Simulation summary

H-terminated Si(100)-(2×1) (one H per dimer atom), surface Si atom (bonded to 3 Si, and to O of the adsorbate; level with the adsorbate-free surface's top heavy atom) beside reacted acetylacetone (enol) (turned into C5H9O2 (with H from the slab, on Si)), 0.85 nm⁻² coverage by r²SCAN+rVV10 (remark: other products may be lower) → smallest bond length d(Si–Si) 2.36 angstrom, longest Si–Si bond 2.40 angstrom, distance from surface Si to the bonded O atom of the adsorbate 1.66 angstrom